First-principles data

Cu<sub>9</sub>SbAs<sub>2</sub>S<sub>12</sub> (I-42m) by r2SCAN + SOC (remark: The undoped crystal's own electrons and holes change the coefficient by 10 μV/K or more up to 10²⁰ per cm³ at 300 K, up to 10²⁰ at 600 K and up to 10²¹ at 900 K, and the second set's often at heavier doping and lower temperature too. Those values hang on the overlap, and on giving electrons and holes the same relaxation time. r2SCAN can close a real gap. HSE06 gives these bands a gap of 0.62 eV) => Seebeck coefficient S<sub>a</sub> of the undoped material at 600 K 6 μV/K, Seebeck coefficient S<sub>a</sub> of the undoped material at 900 K 4 μV/K
SbTe (P-3m1) by r2SCAN + SOC (remark: The undoped crystal's own electrons and holes change the coefficient by 10 μV/K or more up to 10¹⁹ per cm³ at 300 K, up to 10²⁰ at 600 K and up to 10²⁰ at 900 K, and the second set's often at heavier doping and lower temperature too. Those values hang on the overlap, and on giving electrons and holes the same relaxation time. r2SCAN can close a real gap. HSE06 gives these bands no gap) => Seebeck coefficient S<sub>a</sub> of the undoped material at 900 K 7 μV/K, intrinsic Seebeck coefficient along the c axis at 300 K 135 μV/K, intrinsic Seebeck coefficient along the c axis at 600 K 117 μV/K
sodium gold oxide Na<sub>3</sub>AuO<sub>2</sub> (P4<sub>2</sub>/mnm) by r2SCAN + SOC (remark: The holes are so heavy that they may hop rather than move in bands, which the calculation assumes) => intrinsic thermopower at 900 K -1096 μV/K
ZnMoN2 (P63mc) by HSE06 + SOC => Seebeck coefficient S<sub>a</sub> of the undoped material at 300 K -50 μV/K
scandium selenide Sc<sub>2</sub>Se<sub>3</sub> (Fddd) by HSE06 + SOC => Seebeck coefficient S<sub>a</sub> of the undoped material at 600 K -148 μV/K, intrinsic Seebeck coefficient along the c axis at 600 K -34 μV/K
Ge<sub>5</sub>Si<sub>11</sub> (P1) by r2SCAN + SOC (remark: The undoped crystal's own electrons and holes change the coefficient by 10 μV/K or more up to 10¹⁹ per cm³ at 900 K, and the second set's often at heavier doping and lower temperature too. Those values hang on the gap, and on giving electrons and holes the same relaxation time. r2SCAN usually makes a gap too narrow. HSE06 gives these bands a gap of 1.03 eV) => intrinsic thermopower at 900 K -4 μV/K
bismuth scandium sulfide BiScS<sub>3</sub> (P2<sub>1</sub>/m) by r2SCAN + SOC (remark: The undoped crystal's own electrons and holes change the coefficient by 10 μV/K or more up to 10¹⁸ per cm³ at 900 K, and the second set's often at heavier doping and lower temperature too. Those values hang on the gap, and on giving electrons and holes the same relaxation time. r2SCAN usually makes a gap too narrow. HSE06 gives these bands a gap of 1.39 eV) => intrinsic thermopower at 900 K 9 μV/K
bismuth indium sulfide BiInS<sub>3</sub> (Pnma) by HSE06 + SOC => intrinsic thermopower at 900 K -553 μV/K
tantalum nickel selenide Ta<sub>2</sub>NiSe<sub>5</sub> (Cmcm) by r2SCAN + SOC (remark: The undoped crystal's own electrons and holes change the coefficient by 10 μV/K or more up to 10²⁰ per cm³ at 300 K, up to 10²¹ at 600 K and up to 10²¹ at 900 K, and the second set's often at heavier doping and lower temperature too. Those values, of which some even have their sign reversed, hang on the overlap, and on giving electrons and holes the same relaxation time. r2SCAN can close a real gap) => intrinsic thermopower at 300 K -2 μV/K
LiBaP (P63/mmc) by r2SCAN + SOC => intrinsic thermopower at 600 K -265 μV/K
Hg<sub>5</sub>SeS<sub>4</sub> (P3m1) by r2SCAN + SOC (remark: The undoped crystal's own electrons and holes change the coefficient by 10 μV/K or more up to 10¹⁹ per cm³ at 300 K, up to 10²⁰ at 600 K and up to 10²⁰ at 900 K, and the second set's often at heavier doping and lower temperature too. Those values, of which some even have their sign reversed, hang on the gap, and on giving electrons and holes the same relaxation time. r2SCAN can close a real gap) => intrinsic Seebeck coefficient along the c axis at 300 K -108 μV/K, intrinsic Seebeck coefficient along the c axis at 600 K -126 μV/K, intrinsic Seebeck coefficient along the c axis at 900 K -129 μV/K
tantalum platinum telluride TaPtTe<sub>5</sub> (Cmcm) by r2SCAN + SOC (remark: The undoped crystal's own electrons and holes change the coefficient by 10 μV/K or more up to 10²¹ per cm³ at 300 K, up to 10²¹ at 600 K and up to 10²¹ at 900 K, and the second set's often at heavier doping and lower temperature too. Those values hang on the overlap, and on giving electrons and holes the same relaxation time. r2SCAN can close a real gap) => Seebeck coefficient S<sub>a</sub> of the undoped material at 300 K 5 μV/K, Seebeck coefficient S<sub>a</sub> of the undoped material at 600 K 10 μV/K, Seebeck coefficient S<sub>a</sub> of the undoped material at 900 K 15 μV/K, intrinsic Seebeck coefficient along the b axis at 300 K 22 μV/K
paraelectric Sn<sub>2</sub>P<sub>2</sub>S<sub>6</sub> by r2SCAN + SOC => intrinsic thermopower at 900 K -491 μV/K
IrGa<sub>2</sub> intermetallic (Cmcm) by HSE06 + SOC => intrinsic Seebeck coefficient along the c axis at 600 K 8 μV/K
Bi<sub>3</sub>W<sub>2</sub>SbO<sub>12</sub> (P1) by r2SCAN + SOC => Seebeck coefficient along the maximum-conductivity direction at zero doping and T = 900 K -1098 μV/K, 900 K undoped thermopower along the axis of second-highest σ -662 μV/K, Seebeck coeff. (intrinsic, 3rd most conductive direction, 900 K) 177 μV/K
Bi<sub>3</sub>AsTe<sub>6</sub> (R3m) by r2SCAN + SOC (remark: The undoped crystal's own electrons and holes change the coefficient by 10 μV/K or more up to 10¹⁹ per cm³ at 300 K, up to 10²⁰ at 600 K and up to 10²⁰ at 900 K, and the second set's often at heavier doping and lower temperature too. Those values, of which some even have their sign reversed, hang on the gap, and on giving electrons and holes the same relaxation time. r2SCAN usually makes a gap too narrow. HSE06 gives these bands a gap of 0.07 eV) => Seebeck coefficient S<sub>a</sub> of the undoped material at 300 K 28 μV/K, Seebeck coefficient S<sub>a</sub> of the undoped material at 600 K -14 μV/K, Seebeck coefficient S<sub>a</sub> of the undoped material at 900 K -29 μV/K, intrinsic Seebeck coefficient along the c axis at 600 K 183 μV/K, intrinsic Seebeck coefficient along the c axis at 900 K 138 μV/K